{"formula": "Y3TaN4", "sg": "Cmmm", "xc": "OFR2", "volume [Å³/atom]": 13.0}